Q: What does PBEsol on HSE06 geometries give for the (C_N + C_N) complex in w-AlN (charge -1, spin 1/2, about Cs symmetry, nucleus: Al with 1 C at 1.91 Å and 3 N at 1.91 to 1.93 Å, 1.91 Å from the atom with the most spin) (remark: the isotropic part lacks core polarization)?
A: The isotropic component of the aluminum-27 hyperfine interaction is 10.9 MHz and the axial part b of the aluminum-27 hyperfine interaction (A∥ = A_iso + 2b) is 1.82 MHz.